Computed values

crystal  space group  system  method  remark  surface energy per unit area [J m-2]
(100) Ni2ZrGe2 surface  No. 139  7.6 Å film  HSE12s  doubtful: it includes the strain energy of another functional's geometry  2.11
(11-20) ordered In0.25Al0.75N surface  No. 160  4.8 Å film  HSE  -  1.98